Q: What does r2SCAN give for Cu replacing Si at the coincidence-lattice interface between Si-terminated CoSi2(111) and N-terminated TaN(0001) in the WC structure (substituting for Si 3.6 Å from the interface plane, one solute atom per 0.86 nm², matched at 7:12 surface cells, rotated by 10.9°, TaN strained by -2.2% and -2.2%) (remark: not checked against measurements; an idealized interface, with no sites tried inside the TaN; a lower structure may exist; the clean interface may be only metastable)?
A: The ΔE_seg from a substitutional site in bulk CoSi2 (negative = attractive) is -0.50 eV.

Q: What does r2SCAN give for substitutional B at a Si site of the coincidence interface joining Si-terminated CoSi2(111) to N-terminated wurtzite AlN(000-1) (substitutional at the most loosely packed Si site, 1.10 nm² per solute, 9:13 supercell matching, rotation 13.9°, in-plane strain in AlN of 0.7% and 0.7%) (remark: not checked against measurements; an idealized interface, with no sites tried inside the AlN)?
A: The ΔE_seg from a substitutional site in bulk CoSi2 (negative = attractive) is 0.09 eV.

Task: estimate the r2SCAN result for Ti incorporated on the Si sublattice at the CoSi2/3C-SiC coincidence interface (both crystals (111)-oriented and Si-terminated) (substitutional at the most loosely packed Si site, 1.10 nm² per solute, 9:13 supercell matching, rotation 13.9°, in-plane strain in SiC of 1.5% and 1.5%) (remark: not checked against measurements; an idealized interface, with no sites tried inside the SiC).
Answer: ΔE_seg from a substitutional site in bulk CoSi2 (negative = attractive) 1.13 eV

Q: What does r2SCAN give for ruthenium substituted for silicon at the coincidence interface between silicon-terminated CoSi2(111) and titanium (0001) (substitutional Si site, distance to interface 0.9 Å, area per solute atom 0.86 nm², surface unit cell ratio 7:12, rotation angle 10.9°, Ti strain -2.2% and -2.2%) (remark: not checked against measurements; an idealized interface, with no sites tried inside the Ti; the partner has distorted; a lower, rearranged form isn't counted; the host has moments that may be an artifact; the interface was relaxed in a higher electronic state)?
A: The ΔE_seg from a substitutional site in bulk CoSi2 (negative = attractive) is 0.39 eV.

Task: estimate the r2SCAN result for Al substituting for Co at the coincidence interface of Si-terminated CoSi2(111) with bcc Ta(110) (substituting on the most open Co site, one solute atom per 1.22 nm², matched at 5:8 surface cells, rotated by 24.7°, Ta strained by 0.5% and -1.5%) (remark: not checked against measurements; an idealized interface, with no sites tried inside the Ta).
Answer: ΔE_seg from a substitutional site in bulk CoSi2 (negative = attractive) -0.74 eV

Task: estimate the r2SCAN result for substitutional Ni on the Si site at the Si-terminated CoSi2(111)/β-Si3N4(0001) coincidence interface (substituting for Si 0.7 Å from the interface plane, one solute atom per 0.49 nm², matched at 4:1 surface cells, rotated by 0°, Si3N4 strained by -1.2% and -1.2%) (remark: not checked against measurements; an idealized interface, with no sites tried inside the Si3N4; depends on the coverage, as the cell is narrow).
Answer: ΔE_seg from a substitutional site in bulk CoSi2 (negative = attractive) 0.26 eV

Q: What does PBEsol give for S-for-Co substitution at the Σ11 (113)[1-10] symmetric tilt grain boundary in cubic fluorite-type CoSi2 (solute concentration at the boundary of 1 atom/0.94 nm²) (remark: not checked against measurements; the solute relaxes over 1 Å off that site)?
A: The minimum segregation energy over all sites, relative to a substitutional site in bulk CoSi2 (negative if bound) is -0.64 eV.